At the r2SCAN+rVV10//rev-vdW-DF2 level, *CH3CH2OH + *I → *CH3CH2O + *HI on Mo(110) (remark: the same calculation in rev-vdW-DF2 missed its lab check) shows an activation barrier from the separately adsorbed reactants of 1.34 eV.
According to harmonic transition-state theory on RPBE//rev-vdW-DF2, the surface reaction CH2CHCHO_ads → CH2CHCO_ads + H_ads on single-crystal Ru(0001) has a log10 of the forward rate constant in s⁻¹ (200 °C) of 11.2, a log10 of the forward rate constant in s⁻¹ (300 °C) of 11.5, a log10 of the forward rate constant in s⁻¹ (400 °C) of 11.7, a log10 of the backward rate constant in s⁻¹ (300 °C, per site at unit coverages) of 8.3 and a log10 of the reaction probability per collision from the gas (300 °C) of 0.0.
According to a mean-field microkinetic model on rev-vdW-DF2 (worse than guessing on published processes), thermal atomic layer deposition of Rh on Rh(111) using RhF6, CH3CH2I and H2, pulsed in that order (doses: 10 Pa for 2 s then 100 Pa for 10 s then 100 Pa for 10 s, with 5 s purges) (remark: this model missed its lab check; saturation is unsure, as dense layers rebuild the surface; the precursor may go on decomposing, so the real window may end far lower; the film may be impure; by-products leave only because the model's crowding weakens their binding; the window has gaps) has a lowest temperature of the ALD window (scanned from 50 to 400 °C) of 50 °C and a highest temperature of the ALD window (scanned from 50 to 400 °C) of 400 °C.
At the rev-vdW-DF2 level, Al_Te point defect in suspended monolayer 2H-MoTe2 (remark: not checked against measurements) shows a formation energy when neutral (from fcc Al and solid Te) of 2.12 eV.
At the r2SCAN+rVV10 level, wurtzite-structure GaN containing 16.7 at.% magnesium and 16.7 at.% hafnium relative to total cations (stress-free, one quasi-random Ga32Mg8Hf8N48 cell, single domain) shows a clamped-ion piezoelectric constant e33 of -0.77 C/m², an internal-strain part of the piezoelectric constant e33 of 2.43 C/m² and a clamped-ion elastic constant C33 of 390 GPa.
According to HSE06 on r2SCAN geometries, a Ga atom (bonded to 4 O at 1.78 to 1.93 Å) in low-density non-crystalline InGaZnO4 (mass density 4.75 g/cm³) (defect-free, quenched sample 3) (remark: such values missed their lab check; a learned potential made the glass) has a quadrupole coupling C_Q of ⁷¹Ga of 25.9 MHz.
According to PBE0-D3(BJ) on r2SCAN+rVV10 geometries, the reaction Si-O + HF → Si-F + H-O of one molecule with one Si-O bond in amorphous Si36O75H6 cell representing SiO2 with one OH per six silicon atoms (at one 1.64 Å bond picked for a low transition state, with the attacked Si bonded to 4 O, and the leaving O to 2 Si at an angle of 120° to the bond) (remark: not checked against measurements; the glass is a bond-switching model; counted from a lower form of the glass) has an energy of the molecule beside the bond before it reacts (relative to the free gas and the empty glass) of -0.42 eV.
According to DD-r2SCAN, the fluorine–silicon complex (F_O–Si_La) in hexagonal La2O3 (in its lowest form at each charge) (remark: not checked against measurements) has a relaxation volume (charge 0) of 3.3 Å³, a slope of the formation energy with tensile biaxial strain in the (001) plane (charge 0) of 24 meV/%, a slope of the formation energy with tensile strain under uniaxial stress along [100] (charge 0, minimum over orientations) of -9 meV/% and a slope of the formation energy with tensile strain under uniaxial stress along [100] (charge 0, maximum over orientations) of 12 meV/%.
According to r2SCAN-D4/SMD//B3LYP-D4, the breaking of the Al-N bond in [Al(OH)3-NH2]⁻ (a model cluster for AlN under alkaline conditions) by HCl in aqueous solution (3 further explicit waters, etchant at 1 mol/L, its parts already together, a path on which the metal first binds the new group) (remark: this method missed its lab check; the metal has fewer neighbors than in many solids, so may react far more easily than its film; the metal may hold too few waters; ωB97M-V's barriers on metals are below measured ones) has a Gibbs energy barrier at 25 °C (largest rise from the reactants or any minimum reached first) of 42.2 kJ/mol and a log10 of the Eyring rate per bond in s⁻¹ (25 °C, 1 mol/L of preassociated etchant) of 5.4.
At the LAK on r2SCAN geometries level, a Zn atom (with a share of the trapped electrons; neighbours O at 1.95, 2.08 and 2.09 Å; nearest metal Zn at 2.49 Å; 1.3 Å from the defect) at an O vacancy (charge 0; the missing O was bonded to 1 Ga and 3 Zn; nearest metals Zn at 1.3 Å, Zn at 1.6 Å, Zn at 1.8 Å, Ga at 2.3 Å and Zn at 3.3 Å) in amorphous ternary oxide containing gallium and zinc in a mole ratio of 1 to 5 (remark: such values missed their lab check; a learned potential made the glass) shows a quadrupole coupling C_Q of ⁶⁷Zn of -22.7 MHz and a field-gradient asymmetry η of 0.50.
At the scalar-relativistic PBE0 level, the zinc–tin neutral-atom pair in isolation (lowest electronic state found, relative to the separate atoms) (remark: not checked against measurements) shows an interaction energy (1.3 Å apart) of 42.72 eV, an interaction energy (1.4 Å apart) of 27.62 eV, an interaction energy (1.5 Å apart) of 17.92 eV, an interaction energy (1.6 Å apart) of 11.58 eV, an interaction energy (1.8 Å apart) of 4.537 eV and an interaction energy (2 Å apart) of 1.364 eV.
According to DD-PBE0, interstitial F in amorphous In-Ga oxide (In:Ga = 1:5) (at a site where it rests at charge -1 as a fluoride ion, with F bonded to Ga at 1.99 Å, In at 2.20 Å, Fermi level at the conduction band minimum, against ½F2) (remark: a learned potential made the glass; not checked against measurements; one site in one model) has a formation energy (charge -1) of -4.16 eV.
According to ωB97M-V//ωB97X-D3(BJ), the gas-phase dissociative electron attachment e⁻ + SnCl(NH2)2 → SnCl(NH2)⁻ + NH2 (remark: not checked against measurements) has a thermochemical threshold energy at 0 K of 0.33 eV.
At the r2SCAN-D4//ωB97X-D3(BJ) level, the dissociative (e,2e) reaction of gas-phase SnHF leading to neutral SnF and the H⁺ ion (remark: not checked against measurements) shows a thermochemical threshold energy at 0 K of 16.10 eV.
At the TASK level, NiZnSb in F-43m (remark: not checked against measurements) shows a ballistic conductance per area (across the (001) plane) of 0.751 ×10¹⁵ S/m², a ballistic conductance per area (across the (110) plane) of 0.739 ×10¹⁵ S/m², a ballistic conductance per area (across the (111) plane) of 0.782 ×10¹⁵ S/m² and a ballistic conductance per area (mean over all planes) of 0.759 ×10¹⁵ S/m².
According to PBEsol, antisite disorder in V3Si in Pm-3n (long-range order parameter 0.75, where 1 is ordered and 0 random) has a density of states at the Fermi level of 1.0 states/(eV atom) and an energy above the perfect crystal of 0.084 eV/atom.
According to transition-state theory on ωB97M-V//r2SCAN+rVV10, the reaction [C4H12NSi]* + Mo(MeCp)(CO)2(NO) → [C4H12NSi]Mo(MeCp)(CO)(NO)* + CO (Mo(MeCp)(CO)2(NO) = dicarbonyl(methylcyclopentadienyl)(nitrosyl)molybdenum) at a full inhibitor layer of bis(dimethylamino)dimethylsilane (bound by SiMe2(NMe2)2 + H* → SiC4H12N* + C2H7N; 1.8 per nm²), less one molecule per cell, on amorphous Al2O3 surface with an OH density of 7.2 nm⁻² (1.11 nm² cell, gas at 10 Pa) (remark: not checked against measurements; an unconfirmed saddle; one patch of a glass that a learned potential made; the slab has a lower form; with estimated vibrations) has a log10 of the net rate per site in s⁻¹, ignoring competing reactions (150 °C) of -13.9, a log10 of the net rate per site in s⁻¹, ignoring competing reactions (250 °C) of -11.6 and a log10 of the net rate per site in s⁻¹, ignoring competing reactions (350 °C) of -10.1.
According to r²SCAN, copper at an interstitial site in cubic BAs (charge +1) has a distance from Cu to B (the 4 nearest B) of 2.14 Å, a stretching force constant between Cu and B (the 4 nearest B) of 3.9 eV/Å², a distance from Cu to As (the 6 nearest As) of 2.49 Å and a stretching force constant between Cu and As (the 6 nearest As) of 3.6 eV/Å².
According to LDA, Hf-doped wurtzite Al0.75Sc0.25N with Hf on 6.25% of cation sites and charge-compensating vacancies on 2.08% of cation sites ((0001) film at -1% biaxial strain, one quasi-random Al32Sc12Hf3N48 cell) (remark: the same calculation in r2SCAN+rVV10 missed its lab check) has an optical permittivity perpendicular to c of 5.37 and an optical permittivity along c of 5.73.
According to r2SCAN ΔSCF on r2SCAN+rVV10 geometries, a surface Hf atom (bonded to 6 O, and to F of the adsorbate; 1.3 Å below the adsorbate-free surface's top heavy atom; one of 2 alike) beside reacted SiF4 (split into F3Si (on Hf and O) and F (on Hf)) on pristine monoclinic HfO2(-111) (coverage 0.76 per nm²) (remark: its lab check passed, but had no case like this; its calibration, in a metal, may not carry over; other products may be lower; less sure for a transition metal in a compound) has a core-level Hf 4f7/2 binding energy (from the vacuum level of the adsorbate-free surface, calibrated to one measured line) of 21.67 eV.
According to HSE06, Zr5RuSb3 in P6_3/mcm (r2SCAN structure) has a product ρλ of resistivity and mean free path (constant mean free path, along a) of 27.1 ×10⁻¹⁶ Ω m², a product ρλ of resistivity and mean free path (constant mean free path, along c) of 15.2 ×10⁻¹⁶ Ω m² and a product ρλ of resistivity and mean free path (constant mean free path, from the conductivity's mean over directions) of 21.5 ×10⁻¹⁶ Ω m².
At the PBE0-D3(BJ)//ωB97X-D3(BJ) level, the gas-phase dissociative ionization e⁻ + ZnH(SiMe3) → ZnH + SiMe3⁺ + 2 e⁻ (remark: not checked against measurements) shows a thermochemical threshold energy at 0 K of 8.99 eV.
According to r2SCAN-D4//ωB97X-D3(BJ), the dissociative (e,2e) reaction of gas-phase AsHBr leading to neutral AsH and the Br⁺ ion (remark: not checked against measurements) has a thermochemical threshold energy at 0 K of 14.53 eV.
At the PBEsol level, gadolinium and tantalum co-doped ZrO2, antipolar orthorhombic phase (Pbca), at 6.25% and 6.25% of cation sites, respectively (stress-free, one quasi-random Zr28Gd2Ta2O64 cell) (remark: not checked against measurements) shows a shortest edge of the pseudocubic cell of 5.037 Å, a middle edge of the pseudocubic cell of 5.085 Å and a longest edge of the pseudocubic cell of 5.254 Å.